DFT results

At the LAK on r2SCAN geometries level, an O atom (bonded to 3 In and 1 Zn at 2.15 to 2.29 Å) in reduced-density amorphous InGaZnO4 (ρ = 5.53 g cm⁻³) (defect-free, melt-quenched sample 1) (remark: such values missed their lab check; a learned potential made the glass) shows a C_Q(¹⁷O) of -1.29 MHz.